First-principles data

Compound, Space group, System, Theory, Remark, Result
AuNi3C, Pm-3m, -, hybrid DFT (HSE06), "doubtful: the run may have ended in a false, metastable or unconverged electronic or spin state", DOS near EF (about ±0.4 eV) 0.363 states/eV per atom; DOS spin polarization near EF 6.30 %; highest spin moment of any atom 0.346 Bohr magnetons
In8AuY2, P4/mmm, "neutral C at an interstitial site, 33-atom cell", optPBE-vdW, -, DOS near EF (about ±0.4 eV) 0.422 states/eV per atom
Fe3VZn2O8, R-3m, "F on the O site (next to 3 Fe and 1 Zn), 1 in 16", DFT (PBEsol), doubtful, DOS near EF (about ±0.4 eV) 0.554 states/eV per atom; DOS spin polarization near EF -45.88 %; total spin moment ms of the cell 25.37 Bohr magnetons; highest spin moment of any atom 3.605 Bohr magnetons
WV2, Fd-3m, "neutral antisite vanadium on the W sublattice, 24-atom cell", hybrid DFT (HSE06), -, DOS near EF (about ±0.4 eV) 0.366 states/eV per atom
Sc3Zn4Si2, P-62m, -, WC, -, DOS near EF (about ±0.4 eV) 0.349 states/eV per atom
BiAg5Te6, C2/m, "neutral antisite Bi on the Te sublattice (site 2 of 2), 36-atom cell", TM, "doubtful: the cells may differ in a second way, such as a distortion that only some of them made, so their differences needn't come from the stated change", DOS near EF (about ±0.4 eV) 0.484 states/eV per atom
6R-tantalum diselenide, -, -, rVV10, -, DOS near EF (about ±0.4 eV) 0.576 states/eV per atom
PtTa2Se6, -, "W substituting for Ta in a sheet, 1 in 6", DFT (r2SCAN), -, DOS near EF (about ±0.4 eV) 0.180 states/eV per atom
Mg5PdIn, P4/mmm, "Cd substituting for In, 1 in 4", r2SCAN+SOC, -, DOS near EF (about ±0.4 eV) 0.347 states/eV per atom
ordered ZrIn0.5Al0.5, P4/mmm, "Cd on the Al site, 1 in 8", DFT (PBEsol), -, DOS near EF (about ±0.4 eV) 0.680 states/eV per atom
LaInAl, P31m, "neutral In vacancy, 27-atom cell", hybrid DFT (HSE06), -, DOS near EF (about ±0.4 eV) 0.498 states/eV per atom
NbMo2TiS8, Imm2, "neutral missing S atom (site 3 of 4), 24-atom cell", DFT (r2SCAN), -, DOS near EF (about ±0.4 eV) 0.287 states/eV per atom; DOS spin polarization near EF 18.95 %; total spin moment ms of the cell 2.167 Bohr magnetons; highest spin moment of any atom 0.409 Bohr magnetons
ScLaMg6, P4/mmm, -, hybrid DFT (HSE06), -, DOS near EF (about ±0.4 eV) 0.435 states/eV per atom
SnPdPtRh, Pmmm, "neutral missing Sn atom, 32-atom cell", TM, -, DOS near EF (about ±0.4 eV) 0.883 states/eV per atom
SnSeTe, Pnma, -, hybrid DFT (HSE06), -, DOS near EF (about ±0.4 eV) 0.089 states/eV per atom
GaRh18La3Si11, C2, -, r2SCAN+rVV10, -, DOS near EF (about ±0.4 eV) 0.353 states/eV per atom
cubic FeBaO3, Pm-3m, "Mn on the Fe site, 1 in 7", DFT (PBEsol), -, DOS near EF (about ±0.4 eV) 0.275 states/eV per atom; DOS spin polarization near EF 2.71 %; total spin moment ms of the cell 24.5 Bohr magnetons; highest spin moment of any atom 2.770 Bohr magnetons
Cu4ScLa, P6/mmm, -, WC, -, DOS near EF (about ±0.4 eV) 0.709 states/eV per atom
VZr2CN2, P3m1, "Mo on the vanadium site, 1 in 4", DFT (PBEsol), -, DOS near EF (about ±0.4 eV) 0.431 states/eV per atom
Ti2CaO4, Cmcm, "Fe on the Ti site, 1 in 12", DFT (PBEsol), -, DOS near EF (about ±0.4 eV) 0.390 states/eV per atom; DOS spin polarization near EF -14.69 %; total spin moment ms of the cell 2.238 Bohr magnetons; highest spin moment of any atom 3.046 Bohr magnetons
SrCa2Pt8Pd, C2/m, -, DFT (PBEsol), -, DOS near EF (about ±0.4 eV) 0.604 states/eV per atom
NiLaSb2, P4/nmm, -, hybrid DFT (HSE06), -, DOS near EF (about ±0.4 eV) 0.425 states/eV per atom
CuPt2, C2/m, "Zn on the Cu site (next to 2 Cu and 10 Pt), 8.33% Zn", hybrid DFT (HSE06), -, DOS near EF (about ±0.4 eV) 0.538 states/eV per atom
AuAl, P63/mcm, -, HSEsol, -, DOS near EF (about ±0.4 eV) 0.167 states/eV per atom
VBr2I, Cmcm, "neutral missing vanadium atom, 32-atom cell", rVV10, -, DOS near EF (about ±0.4 eV) 0.665 states/eV per atom; DOS spin polarization near EF 93.25 %; total spin moment ms of the cell 11 Bohr magnetons; highest spin moment of any atom 1.869 Bohr magnetons
Sc4PtCu2Al, R-3m, "Ag substituting for Cu, 1 in 8", MS-PBEl, -, DOS near EF (about ±0.4 eV) 0.612 states/eV per atom
Ti4CuBi2, C2/c, "neutral Ti-on-Bi antisite, 28-atom cell", SOGGA, -, DOS near EF (about ±0.4 eV) 1.294 states/eV per atom
Pb2Si, Fm-3m, -, DFT (r2SCAN), doubtful, DOS near EF (about ±0.4 eV) 0.454 states/eV per atom
In4Zn3La2Mg, C222, -, DFT (r2SCAN), -, DOS near EF (about ±0.4 eV) 0.331 states/eV per atom
Zn2MoHf2, Cmmm, "W on the Mo site, 1 in 7", DFT (r2SCAN), -, DOS near EF (about ±0.4 eV) 0.699 states/eV per atom
Ir2HfY, Immm, -, r2SCAN+SOC, -, DOS near EF (about ±0.4 eV) 0.603 states/eV per atom
Al4CuRu, P4/mmm, -, DFT (r2SCAN), -, DOS near EF (about ±0.4 eV) 0.462 states/eV per atom